DFT results

Crystal  Space group  System  Method  Computed Eg [eV]
CuPdIrTi(110) slab  F-43m  4.3 Å film  PBEsol+DMFT  0.0